We ran r2SCAN+rVV10 on TlNb2PS10 (Pc) and found that its conduction-band effective mass along b is 1.1 m₀, its effective electron mass along c* is 2.8 m₀ and its electron effective mass along [100] is 7.1 m₀. We ran r2SCAN+U on Na4NiTeO6 (P-1) and found that its electron mass 16° off the [1−11] direction is 0.45 m₀, its effective electron mass at 18° to the a direction is 0.46 m₀ and its electron mass 21° off the [011] direction is 0.48 m₀. When RbHTeOF4 (C2/c) is calculated with r2SCAN, the effective electron mass at 3° to the a direction is 0.99 m₀, the conduction-band effective mass along b is 1.0 m₀ and the me* (3° from c*) is 3.7 m₀. When Ti7Cl16 (P2_1/c) is calculated with r2SCAN+U, the electron m* (∥ c) is 6.2 m₀. When K4OSe (P2_1/c) is calculated with r2SCAN+rVV10, the electron effective mass along [100] is 0.33 m₀, the effective electron mass along c* is 0.38 m₀ and the conduction-band effective mass along b is 0.43 m₀. When BaCa2Se3 (P-3m1) is calculated with r2SCAN+rVV10, the me* (∥ ab) is 0.41 m₀ and the electron m* (∥ c) is 0.44 m₀. When Li2TlReCl8 (P-1) is calculated with r2SCAN+rVV10, the electron effective mass at 2° from the c axis is 0.52 m₀ and the electron mass 18° off the [1−10] direction is 7.2 m₀. We ran r2SCAN on AgPdO2 (Pmna) and found that its conduction-band effective mass along b is 1.2 m₀, its electron effective mass along [100] is 1.9 m₀ and its electron m* (∥ c) is 2.8 m₀. We ran r2SCAN+rVV10 on BaSr2Ge3S9 (P-1) and found that its electron mass 10° off the [110] direction is 0.92 m₀, its electron mass 21° off the [1−10] direction is 2.1 m₀ and its electron effective mass at 11° from the c axis is 3.6 m₀. We ran r2SCAN on BaTi4O9 (Pmmn) and found that its electron effective mass along [100] is 1.1 m₀, its electron m* (∥ c) is 4.9 m₀ and its conduction-band effective mass along b is 5.6 m₀. When ZnGaAlTe2Se2 (P1) is calculated with r2SCAN+rVV10, the electron mass 15° off the [1−11] direction is 0.34 m₀, the effective electron mass at 13° to the a direction is 0.55 m₀ and the electron mass 19° off the [011] direction is 0.70 m₀. When SrBiBS4 (C2/m) is calculated with r2SCAN+rVV10, the conduction-band effective mass along b is 0.20 m₀, the effective electron mass at 3° to the a direction is 6.5 m₀ and the me* (3° from c*) is 8.8 m₀. When FrAgUSe3 (Cmcm) is calculated with r2SCAN+rVV10, the electron m* (∥ c) is 1.1 m₀ and the electron effective mass along [100] is 4.9 m₀. When FeIn2SnO6 (P1) is calculated with r2SCAN+U, the electron mass 12° off the [101] direction is 0.23 m₀ and the electron effective mass perpendicular to that direction is 0.25 m₀. We ran r2SCAN+rVV10 on BaB2S4 (R-3c) and found that its me* (∥ ab) is 3.0 m₀ and its electron m* (∥ c) is 1.5 m₀. We ran r2SCAN on Tl2PtNp3O12 (R-3m) and found that its me* (∥ ab) is 3.1 m₀ and its electron m* (∥ c) is 1.4 m₀. We ran r2SCAN+rVV10 on KNH2SeO3 (P2_1/c) and found that its conduction-band effective mass along b is 0.57 m₀, its electron effective mass m* parallel to the reciprocal axis a* is 0.58 m₀ and its electron m* (∥ c) is 0.65 m₀. When C10H8N2O6V2Zn (P-1) is calculated with r2SCAN+rVV10, the electron effective mass at 4° from the b axis is 6.0 m₀ and the effective mass of conduction electrons along a direction inclined 5° to the reciprocal lattice vector a* is 22 m₀. When C17H10Br2F2N6 (P2_1/m) is calculated with r2SCAN+rVV10, the electron effective mass along [100] is 4.0 m₀ and the effective electron mass along c* is 32 m₀. When Nb2TeO8 (C2/m) is calculated with r2SCAN, the electron mass 2° off the [101] direction is 0.50 m₀, the conduction-band effective mass along b is 0.78 m₀ and the electron mass 23° off the [10−1] direction is 1.6 m₀. We ran r2SCAN on Li2PuGeSe4 (P2/m) and found that its effective mass of conduction electrons along a direction inclined 15° to the reciprocal lattice vector a* is 6.0 m₀, its electron effective mass at 15° from the c axis is 11 m₀ and its conduction-band effective mass along b is 11 m₀. We ran r2SCAN on La4N2S3 (Pnnm) and found that its electron effective mass along [100] is 0.65 m₀, its conduction-band effective mass along b is 1.1 m₀ and its electron m* (∥ c) is 1.9 m₀. When Hf2FePtSb2 (I-42d) is calculated with r2SCAN, the me* (∥ ab) is 2.0 m₀ and the electron m* (∥ c) is 2.1 m₀. When KTl2BiBr6 (R3) is calculated with r2SCAN+rVV10, the me* (∥ ab) is 1.6 m₀ and the electron m* (∥ c) is 1.6 m₀. We ran r2SCAN+U on CrWO4 (Pc) and found that its electron mass 19° off the [101] direction is 1.1 m₀, its electron mass 13° off the [10−1] direction is 1.5 m₀ and its conduction-band effective mass along b is 2.9 m₀. We ran r2SCAN+rVV10 on CoNbTe2 (P3m1) and found that its me* (∥ ab) is 0.96 m₀ and its electron m* (∥ c) is 1.8 m₀. When CsGaGeSe3 (Cmcm) is calculated with r2SCAN+rVV10, the electron m* (∥ c) is 0.076 m₀, the electron effective mass along [100] is 0.34 m₀ and the conduction-band effective mass along b is 8.8 m₀. We ran r2SCAN on Na3Ce2NpN6 (C2/m) and found that its electron effective mass at 2° from the c axis is 11 m₀. We ran r2SCAN+rVV10 on Cs2SrUSe4 (P2/m) and found that its conduction-band effective mass along b is 2.8 m₀ and its electron m* (∥ c) is 13 m₀. We ran r2SCAN on SnSb4O12 (I4/mmm) and found that its me* (∥ ab) is 0.35 m₀ and its electron m* (∥ c) is 0.29 m₀. When Li2SrCrN3 (Pbca) is calculated with r2SCAN, the conduction-band effective mass along b is 2.5 m₀, the electron m* (∥ c) is 5.8 m₀ and the electron effective mass along [100] is 8.0 m₀. When BaN (C2/m) is calculated with r2SCAN+rVV10, the effective electron mass along c* is 1.7 m₀, the conduction-band effective mass along b is 1.9 m₀ and the electron effective mass along [100] is 3.1 m₀.